Calculated properties

Within HSE06 hybrid DFT, tetragonal HgF (space group I4/mmm) is found to have a calculated band-gap energy of 2.95 eV.